| Compound | Symmetry | Case | Theory | Remark | Result |
|---|---|---|---|---|---|
| ordered Hf0.25Ti0.75Ge | Pmmm | - | rev-vdW-DF2 | - | D(E) averaged from about 0.2 eV below to about 0.2 eV above EF 0.503 states/eV per atom |
| TaRhNi4 | F-43m | biaxially strained by -1% in the (111) plane | optB88-vdW | - | D(E) averaged from about 0.2 eV below to about 0.2 eV above EF 1.085 states/eV per atom |
| Mo2FeGaN | P4/mmm | in the Cr2FeGaN lattice | r2SCAN | doubtful: a control may not isolate what it is meant to, or may not be quite as described | D(E) averaged from about 0.2 eV below to about 0.2 eV above EF 0.449 states/eV per atom; degree of spin polarisation around EF -11.15 %; Voigt–Reuss–Hill shear modulus 136.7 GPa; modulus of elasticity (Hill average) 351.9 GPa; elastic tensor component C11 674.9 GPa; elastic tensor component C12 139.8 GPa |
| Ga5NSb4 | Imm2 | - | PBEsol | - | D(E) averaged from about 0.2 eV below to about 0.2 eV above EF 0.099 states/eV per atom |